Computed values

formula	symmetry	case	theory	remark	result
gas-phase protolysis MoH2Cp2 + (CH3)2NNH2 → MoH(CH3N(CH3)NH)Cp2 + H2	-	-	PW6B95-D3(BJ)//ωB97X-D3(BJ)	the same calculation in ωB97M-V missed its lab check on transition metals' reaction enthalpies	ΔH of reaction at 298 K 53.3 kJ mol⁻¹
m-ZrO₂	-	point defect Ru_{Zr}, spin-3/2 center with charge +1 and roughly C1 symmetry	HSE06	-	total spin population on the O atoms 0.81 electrons; total spin population on the Ru atoms 2.15 electrons; total spin population on the Zr atoms 0.03 electrons
aqueous conversion of [Co(C7H3NO4)(H2O)3] (distorted octahedral, quartet, ligand bound by 2 carboxyl O and 1 ring N) to [Co(C7H3NO4)(H2O)4] (octahedral, quartet, ligand bound by 1 carboxyl O and 1 ring N)	-	balanced by liquid water; ligand, in any protonation state: dipicolinate	LC-ωPBE-D3(BJ)/SMD//B3LYP-D4 with no outer waters	not checked against measurements	Gibbs energy change under standard-state conditions at 25 °C 23.0 kJ mol⁻¹
hexagonal La₂O₃	P3̄m1	point defect Ge_{La}, charge -3, atom: O with 1 Ge at 2.09 Å and 5 La at 2.60 to 2.90 Å, 2.1 Å from the defect	r²SCAN ΔSCF	such values missed their lab check	O 1s XPS chemical shift vs. the equivalent site in the defect-free crystal 0.31 eV; O 1s core-level binding energy shift relative to the average over O sites in the perfect crystal 0.04 eV; O 1s BE shift due to initial-state effects, relative to the same lattice site in the pristine bulk 0.41 eV; final-state term of the O 1s CLS (referenced to the equivalent site in the defect-free bulk) -0.10 eV
rutile TiO2	P42/mnm	Mn on Ti's site, charge +1, spin 2, about C1 symmetry, nucleus: O with 1 Mn at 1.96 Å and 2 Ti at 2.19 Å, 1.96 Å from the atom with the most spin	HSE06	a lower, rearranged state exists	a_iso(¹⁷O) -12.4 MHz; uniaxial hyperfine constant b of the oxygen-17 nucleus (A∥ = a + 2b) -32.2 MHz; e²qQ/h for ¹⁷O -12.8 MHz; asymmetry parameter η 0.46; net spin within the atom's Voronoi cell 0.854 electrons; spin-up minus spin-down s occupation in the atom's PAW sphere 0.012 electrons
bare Ru(0001) surface	-	C atom (bonded to 3 H and C; one of 3 alike) of intact adsorbed tBuOH, adsorbate coverage of 0.99 per nm²	r²SCAN+rVV10	-	shortest C–H bond length 1.09 Å; longest C–H bond 1.10 Å; internuclear distance of the carbon-carbon bond 1.51 Å; z coordinate relative to the highest non-hydrogen atom of the slab without adsorbate 3.2 Å
hydroxylated α-Al₂O₃(0001) surface with 15.3 bridging OH groups per nm²	-	loss peak (mostly the O-H stretch of weakly hydrogen-bonded OH bonded to two Al; the lower in wavenumber of 2 such) in the infrared difference spectrum (after less before, reacting groups only, field normal to the surface, 20 cm-1 line width) of the step O-H* + O-SiMe2(NMe2)* → (O)2SiMe2* + HNMe2 (earlier: SiMe2(NMe2)2 binds at O-H and loses NMe2 as HNMe2), lateral cell size 1.4 nm²	r²SCAN+rVV10	such values missed their lab check in r2SCAN+rVV10; the product may have lower forms	harmonic frequency 3855 1/cm
MoN	Pnma	diffusion of interstitial osmium, cell edges ordered b < c < a	optB86b-vdW on r²SCAN geometries	not checked against measurements; the perfect host can distort, which makes this less sure	Em along [010] 2.98 eV; Em in the (100) plane 3.23 eV; Em (3D) 3.48 eV; solution energy at the highest saddle point, relative to bulk Os 10.93 eV
SiCl₃N(CH₃)₂* → N(CH₃)₂* + SiCl₃* step on the Si-terminated ZrSi₂(021) slab (bulk axes ordered c < a < b)	-	-	RPBE//rev-vdW-DF2	not checked against measurements	reaction energy for separately adsorbed reactants and products -0.81 eV
H-terminated Ge(111) (one H per top Ge atom) with 1.6 HCl per nm² adsorbed	-	removal of one surface atom as GeCl2(g), lateral cell area of 1.25 nm²	r²SCAN+rVV10	not checked against measurements; a rebuilt layer, which a real surface needn't reach; an upper bound	removal energy at the easiest site found, with any ligands taken from the surface 2.75 eV
4H-SiC	-	scandium atom occupying a silicon lattice site next to a vanadium atom occupying a silicon lattice site, 4H polytype, charge -1, spin 1/2, on the quasi-cubic site of Si and the quasi-cubic site of Si, about C1 symmetry, nucleus: Si with 4 C at 1.86 to 1.89 Å, 3.07 Å from the atom with the most spin, mean of 2 alike	PBEsol on HSE06 geometries	-	net spin within the atom's Voronoi cell 0.011 electrons
amorphous Ga2O3	-	O atom (bonded to 3 Ga; 2.58 Å from the defect) at an O vacancy holding two H (charge 0; as two H on metals; the missing O was bonded to 3 Ga; nearest metals Ga at 1.6 Å, Ga at 2.0 Å, Ga at 2.1 Å, Ga at 3.0 Å and Ga at 3.6 Å)	r2SCAN	such values missed their lab check; a learned potential made the glass	¹⁷O C_Q 5.34 MHz; electric field gradient asymmetry parameter 0.47
amorphous HfF4	-	reaction Hf* + 4 F* + 3 Ga(NMe2)3(g) → Hf vacancy + HfF(NMe2)3(g) + 3 GaF(NMe2)2(g) at a top Hf atom (originally bonded to 6 F), 1.39 nm² cell	ωB97M-V//r²SCAN+rVV10	r2SCAN+rVV10 missed its lab check on which materials etch; one site of one small amorphous model	overall reaction energy, normalised to the number of atoms removed 4.39 eV
bare (0001)-oriented β-Si₃N₄ surface	-	F atom (bonded to C, and to Si of the surface) of intact adsorbed CHF3, adsorbate coverage of 0.67 per nm²	r²SCAN on r²SCAN+rVV10 geometries	the surface is metastable, as it has a lower form; at best metastable, as a reacted form is lower; less sure, as electrons probably drifted into a level that the hole pulls down	Bader charge on F in the core-hole state, including the charge of the hole -0.03 e; adsorbate's uptake of Bader electrons in response to core ionisation (overstates the charge transfer) 0.19
bare 2×2 adatom–rest-atom reconstructed (111) face of Si	-	surface Si atom (bonded to 3 Si, and to Cl of the adsorbate; 0.2 Å above the adsorbate-free surface's top heavy atom) beside reacted SiCl4 (split into Cl3Si (on Si) and Cl (on Si)), adsorbate coverage of 0.65 per nm²	r²SCAN+rVV10	the real surface's full reconstruction is left out; other products may be lower	internuclear distance of the silicon-silicon bond 2.46 Å; Si(surface)-Cl(adsorbate) bond distance 2.07 Å
rutile GeO₂	P4₂/mnm	point defect Cu_{Ge}, M_tot = 2 μ_B at q = -1, M_tot = 1 μ_B at q = -2	HSE06	-	ε(−1/−2) − Ev 2.47 eV; Ec − ε(−1/−2) 1.30 eV
F_O defect in melt-quenched amorphous InGaZnO₄ (quench rate: 3 K/ps)	-	nearest neighbors of the original O atom: Ga (1.85 Å), Zn (1.97 Å), Zn (2.14 Å), In (2.21 Å)	HSE06 (relaxed in HSE06)	a learned potential made the glass; not checked against measurements; one site in one model	Fermi level, counted upwards from the conduction band minimum, at which the ion takes two electrons and parts into a neutral O vacancy and a distant ion (charge +1) 0.69 eV
clean diamond(100)-(2×1) surface with symmetric dimers	-	surface C atom (bonded to 3 C, and to O of the adsorbate; 0.1 Å above the adsorbate-free surface's top heavy atom) beside reacted H2O (split into OH (on C) and H (on C)), adsorbate coverage of 0.99 per nm²	r²SCAN+rVV10	other products may be lower	shortest C–C bond length 1.54 Å; longest C-C bond distance 1.61 Å; C(surface)-O(adsorbate) bond distance 1.40 Å
Ti(CH₃)Cl₃ + SiH₂Cl₂ → Ti(SiHCl₂)Cl₃ + CH₄ (silylation, gas phase)	-	-	PBE0-D3(BJ)//ωB97X-D3(BJ)	not checked against measurements	298 K activation enthalpy for the singlet channel measured from the separated-reactant asymptote 89.9 kJ mol⁻¹
monoclinic HfO2	P21/c	Nb on Hf's site next to interstitial H, net spin 1 μB at charge -1 and 2 μB at charge -2, in a metastable form at charge -1	r2SCAN	the pair isn't bound at some charges; this method missed its lab check	ε(−1/−2) − Ev 3.97 eV; Ec − ε(−1/−2) 0.61 eV
wurtzite AlN	P63mc	Be on Al's site next to a vacancy of Al, charge -1, spin 3/2, about Cs symmetry, nucleus: Al with 4 N at 1.85 to 1.90 Å, 3.79 Å from the atom with the most spin, mean of 2 alike	r²SCAN on HSE06 geometries	a state with opposed spins is lower; the ground state is unsure	e²qQ/h of ²⁷Al -3.48 MHz; net spin within the atom's Voronoi cell -0.001 electrons
amorphous indium gallium zinc oxide with an atomic ratio of In:Ga:Zn = 2:3:1	-	Ga atom (bonded to 4 O at 1.84 to 1.87 Å) (the higher in coupling of 2 such), melt-quench model no. 5, without defects	LAK on r²SCAN geometries	such values missed their lab check; a learned potential made the glass	nuclear quadrupole coupling constant C_Q of ⁷¹Ga -4.6 MHz
Cl/Al(100) at a coverage of 18.9 atoms/nm²	-	recoil ejection of AlCl2 from the surface, single-trajectory MD, 2.353 eV recoil of the whole AlCl₂ group along the outward surface normal, 2 Al-Cl bonds to the surface, Al 1.30 Å below the highest atom, 1.27 nm² cell, 0 K, departing fragment including ligands taken along by the kicked atoms and excluding any that broke off	r²SCAN molecular dynamics	may be off, as the trajectory didn't conserve energy well	E_kin,n of the outgoing fragment at 27.34 fs 1.71 eV; E_kin,n of the outgoing fragment at 58.51 fs 0.86 eV; E_kin,n of the outgoing fragment at 105.25 fs 0.32 eV; E_kin,n of the outgoing fragment at 362.38 fs 0.03 eV; E_kin,n of the outgoing fragment at 557.17 fs 0.06 eV; E_kin,n of the outgoing fragment at 716.89 fs 0.06 eV
ZrB₂	P6/mmm	point defect Rhᵢ	RPBE on r²SCAN geometries	not checked against measurements; may not be converged with the cell's size; it pushes an atom of B off its site	dissolution energy of Rh, referenced to bulk Rh 7.23 eV